Simulation summary

adsorbate-free Ru(0001), surface Ru atom (bonded to 9 Ru, and to N of the adsorbate; level with the adsorbate-free surface's top heavy atom; one of 3 alike) beside the adsorbed product of the step N2H4 → NHNH2* + H* (N2H4 dissociates at a bond to H), adsorbed at a surface density of 0.99 × 10¹⁴ per cm² by r²SCAN on r²SCAN+rVV10 geometries (remark: the product may have lower forms) → ground-state Bader charge of Ru 0.13 e, Bader charge on core-ionised Ru, counting the hole's positive charge -0.16 e, initial-state Ru 3d5/2 CLS range over like atoms (max − min) 0.07 eV